DFT results

Calculations on the Ge–a-TmO₁.₂₉N₀.₁₄ interface with r2SCAN with hybrid band edges (remark: a learned potential made the glass; this method failed its lab check; 4f levels left out) yield an electron barrier height of 2.286 eV and a hole barrier height of 1.475 eV.
Calculations on β-Ga₂O₃ (100) with a La₃S₄ overlayer with r2SCAN with HSE06 band edges (remark: this method failed its lab check) yield a Schottky barrier height for electrons of 0.00 eV and a Schottky barrier height for holes of 4.18 eV.
Calculations on 1L-GeS on a NiSi₂ (110) electrode with r2SCAN+rVV10 with HSE06 band edges (remark: this method failed a lab check: a barrier's change between two contacts, against spectra) yield a Schottky barrier height for electrons of 1.21 eV and a Schottky barrier height for holes of 1.189 eV.
Calculations on Ru(0001) on YOF(0001) (rhombohedral oxyfluoride structure) with r2SCAN+rVV10 with HSE06 band edges yield a Schottky barrier height for electrons of 2.95 eV.
Calculations on InAlAs₂ (001) with a CaSi overlayer with r2SCAN with HSE06 band edges (remark: this method failed a lab check: a barrier's change between two contacts on one III–V crystal; this method failed a lab check: a barrier's change between two nitrides or other such compounds on Si or Ge) yield a Schottky barrier height for electrons of 0.10 eV and a Schottky barrier height for holes of 1.26 eV.
Calculations on a HoHg (111) contact to NiTiO₃ (0001) with r2SCAN+rVV10 with HSE06 band edges (remark: this method failed a lab check: a barrier's change between two metals on one substrate; 4f levels left out) yield a Schottky barrier height for electrons of 0.88 eV and a Schottky barrier height for holes of 3.29 eV.
Calculations on a Mo₃Si (100) contact to GeS (001) with r2SCAN+rVV10 with HSE06 band edges (remark: this method failed a lab check: a barrier's change between two metals on one substrate) yield a Schottky barrier height for electrons of 1.34 eV and a Schottky barrier height for holes of 0.35 eV.
With r2SCAN with HSE06 band edges, we obtain for InAlP₂ (001) with a SrGe overlayer (remark: this method failed its lab check) a Schottky barrier height for electrons of 1.42 eV and a Schottky barrier height for holes of 0.81 eV.
Calculations on the NiAl (110)/La₂O₃ (0001) interface with r2SCAN+rVV10 with HSE06 band edges yield a Schottky barrier height for electrons of 1.87 eV.
With r2SCAN+rVV10 with HSE06 band edges, we obtain for Pnma NiGe(011) on I4/mmm BaO2(110) (remark: this method failed a lab check: a barrier's change between two metals on one substrate) a Schottky barrier height for electrons of 2.27 eV and a Schottky barrier height for holes of 1.59 eV.
Calculations on a WC (101̄0) contact to Ba₃In₂O₆ (001) with r2SCAN+rVV10 with HSE06 band edges (remark: this method failed a lab check: a barrier's change between two metals on one substrate) yield a Schottky barrier height for electrons of 0.18 eV and a Schottky barrier height for holes of 1.94 eV.
With r2SCAN with HSE06 band edges, we obtain for Si (110) with a V₅Si₃ overlayer, with Ti segregation (remark: this method failed its lab check) a Schottky barrier height for electrons of 0.40 eV and a Schottky barrier height for holes of 0.72 eV.
Calculations on the 4H-SiC–a-Ho₀.₆Ge₀.₄O₁.₇ interface with r2SCAN with hybrid band edges (remark: a learned potential made the glass; this method failed a lab check: barrier for electrons; 4f levels left out) yield an electron barrier height of 0.098 eV.
With r2SCAN with HSE06 band edges, we obtain for H-terminated diamond (001) with a Pt₃Sn overlayer (remark: this method failed its lab check) a Schottky barrier height for electrons of 4.74 eV and a Schottky barrier height for holes of 0.56 eV.
Calculations on CdSe (0001) with a Ni₃Ge overlayer with r2SCAN with HSE06 band edges (remark: this method failed its lab check) yield a Schottky barrier height for electrons of -0.44 eV and a Schottky barrier height for holes of 1.85 eV.
Calculations on amorphous Hf0.8Al0.2O1.16N0.5 on InGaAs2 with r2SCAN with hybrid band edges (remark: a learned potential made the glass; this method failed its lab check) yield an electron barrier height of 2.188 eV and a hole barrier height of 1.612 eV.
With HSE06 hybrid DFT, we obtain for Se in place of Si at the interface of NiSi2(111) on Si(111), type B (1.95×10¹⁴ per cm²) (remark: an idealized interface; the same calculation in r2SCAN failed its lab check) an electron Schottky barrier height of 0.37 eV and a barrier height for hole injection from the contact of 0.78 eV.
Calculations on amorphous Sc0.9Hf0.1O1.55 on Si with r2SCAN with hybrid band edges (remark: a learned potential made the glass; this method failed its lab check) yield an electron barrier height of 1.532 eV and a hole barrier height of 3.198 eV.
Calculations on Fm-3m Pd(100) on R-3m Th3N4(0001) with r2SCAN+rVV10 with HSE06 band edges (remark: this method failed a lab check: a barrier's change between two metals on one substrate) yield a Schottky barrier height for electrons of 1.55 eV and a Schottky barrier height for holes of 0.68 eV.
With r2SCAN with HSE06 band edges, we obtain for 6H-SiC (0001̄) with a CaGe₂ overlayer (remark: this method failed its lab check) a Schottky barrier height for electrons of 2.70 eV and a Schottky barrier height for holes of 0.21 eV.
With r2SCAN with HSE06 band edges, we obtain for 4H-SiC (0001̄) with a MgRh overlayer (remark: this method failed its lab check) a Schottky barrier height for electrons of 1.91 eV and a Schottky barrier height for holes of 1.22 eV.
With r2SCAN meta-GGA, we obtain for Zr impurity at the Ni site of the NiSi(010)/Si(001) heterointerface (1.69·10¹⁴ at./cm²) (remark: another sort of site lies lower; a nearly equal site gives another shift; a lone dopant may differ; an idealized interface; this method failed its lab check) an electron Schottky barrier height of 0.59 eV and a barrier height for hole injection from the contact of 0.19 eV.
With r2SCAN with HSE06 band edges, we obtain for c-BN (001) with a ZrGa₂ overlayer (remark: this method failed its lab check) a Schottky barrier height for electrons of 3.13 eV and a Schottky barrier height for holes of 2.65 eV.
Calculations on AlN (0001) with a ScAg overlayer with r2SCAN with HSE06 band edges (remark: this method failed its lab check) yield a Schottky barrier height for electrons of 3.14 eV and a Schottky barrier height for holes of 2.47 eV.